Computed values

r2SCAN predicts that LaYGa2Al2 (#164) has a unit cell dimension a of 4.295 Å and a c-axis lattice parameter of 8.660 Å.
r2SCAN gives Hf_Sc in ScCu2Al3 (#191) (11.1% Hf) a unit cell dimension a of 5.201 Å, a c-axis lattice parameter of 3.977 Å, an average nearest-neighbor distance at the 18-coordinate dopant site of 3.162 Å and a volume change per atom of -0.301 %.
r2SCAN+D3(BJ) predicts that ZrPtSe3Te (#8) has a unit cell dimension a of 6.613 Å, a unit cell dimension b of 3.818 Å, a c-axis lattice parameter of 11.78 Å, a density of 7.266 g/cm^3, an average nearest-neighbor distance ⟨d_NN⟩ of 2.639 Å and an average distance d_avg from Zr to the 6 nearest atoms of 2.700 Å.
r2SCAN predicts that Sc4FeAl3 (#123) has a unit cell dimension a of 3.247 Å, a c-axis lattice parameter of 13.80 Å, a density of 3.614 g/cm^3, an average nearest-neighbor distance ⟨d_NN⟩ of 2.847 Å and an average distance d_avg from Fe to the 8 nearest atoms of 2.717 Å.
r2SCAN gives Cr_Pt in bismuth platinate (#227) (1 in 8) a unit cell dimension a of 10.39 Å, an average nearest-neighbor distance at the 6-coordinate dopant site of 1.987 Å and a volume change per atom of -1.008 %.
r2SCAN predicts that MgRuCoSi (#216) has a unit cell dimension a of 5.807 Å, a density of 7.203 g/cm^3, an average nearest-neighbor distance ⟨d_NN⟩ of 2.515 Å and a minimum nearest-neighbour distance of 2.515 Å.
r2SCAN gives ZrTi2TaGe2 (P4mm) a unit cell dimension a of 3.722 Å and a c-axis lattice parameter of 7.391 Å.
r2SCAN gives HfZr4NbN6 (#156) a unit cell dimension a of 3.217 Å and a c-axis lattice parameter of 15.73 Å.